Compound & System & Method & As rise (t = 152.2 fs) [Å] & As rise (t = 206.05 fs) [Å] \\
\hline
clean GaAs(110) surface & recoil ejection of As from the surface, 1.35 nm² slab at 0 K, outermost As with 3 bonds to substrate Ga, launched at 7.916 eV along the outward normal, single run & r²SCAN molecular dynamics & 3.54 & 4.01 \\